Calculated properties

The etch step (*O)2SiF2 + HF(g) + NH3(g) → (*O)SiF3 + *OH + NH3(g) (HF breaking the Si-O back bond, with NH3 as the proton's relay) on α-quartz SiO2(0001) with 9.7 geminal silanols per nm² (1.44 nm² cell) was studied in r2SCAN+rVV10 (remark: this method missed its lab check on barriers; a barrierless path may exist; a higher saddle may lie on the way; the saddle covers only a later part of the step; the saddle covers only part of the step), where its reverse barrier height referenced to the adsorbed products equals 0.15 eV.